Computed values

r²SCAN predicts that orthorhombic K3Ti(O2)2F3 in Cmcm, no. 63 has a largest linear electro-optic coefficient of 0.00 pm/V, a maximum n³r of 0.00 pm/V and a highest n³r normalized by the relative permittivity in the field direction of 0.00 pm/V.